Simulation summary

PBEsol+D3(BJ) gives cadmium substituting for aluminum in ordered Al0.5In0.5GaO3 (space group R3) (1 of 4 replaced) a theoretical largest eigenvalue gap in the neighborhood of the Fermi level of 2.041 eV and a theoretical highest occupied to lowest unoccupied eigenvalue gap of 0.000 eV.

r2SCAN meta-GGA gives a thin (001)-oriented layer of InTe (about 9 Å thick, with zinc in place of the outermost indium) a DOS within ~0.2 eV of E_F of 0.313 states/eV per atom.

AM05 predicts that YLuZn17 (space group R3m) has a formation enthalpy of -0.3 eV/atom.

HSE06 hybrid DFT gives the AlSb(110) surface (10.9 Å thick layer) a conduction band minimum below the vacuum level of 4.2 eV. Experiment gives the (110) surface of AlSb (F-43m) an electron affinity of 3.65 eV (single crystal, (110) face, photoelectric threshold minus gap).

DFT (PBEsol) gives the half-Heusler PdScSb(110) surface (6.7 Å thick layer) (remark: doubtful) a work function of 4.0 eV.

SevenNet-l3i5 (machine-learned potential) gives Ge3CSi16 (space group P1) a V/N of 20 Å3/atom.

optB86b-vdW gives a free-standing 2D crystal of ordered GaTe0.5Se0.5 (space group P-3m1) (3L) an electron band mass of 0.13 m0.

DFT (PBEsol) gives the (100) surface of TiNiGe2 (space group Pmn21) (7.7 Å film) a DOS within ~0.2 eV of E_F of 0.581 states/eV per atom.

PBE+D3 gives Al4GeO8 (space group C2/m) a hole eff. mass (directional harmonic avg.) of 4.149 m0.

DFT (PBEsol) predicts that AlZnScO4 (space group R3m) has an elastic tensor component C33 of 301.7 GPa, an elastic tensor component C44 of 62.78 GPa, a VRH Poisson's ratio of 0.331, a longitudinal wave velocity of the polycrystalline aggregate of 7.929 km s⁻¹, a polycrystalline shear wave velocity of 3.984 km s⁻¹ and a Debye temperature (elastic) of 602.8 K.

DFT (PBEsol) predicts that the Pb4Pt(100) surface (space group P4/nbm) (10.0 Å thick layer) has a mean nearest-neighbor separation of 2.773 Å, a film thickness measured between the outermost atomic centers of 9.047 Å and a shortest interatomic distance of 2.716 Å.

revPBE predicts that elpasolite CoNaRb2F6 has a V/N of 17 Å3/atom.